{"formula": "Ti5Cu intermetallic", "sg": "Cmmm, #65", "case": "Pt substitutional on Cu (Pt_{Cu}), substitution level 1/6", "xc": "DFT-r2SCAN", "DOS within ~0.4 eV of EF [states/eV per atom]": 1.351}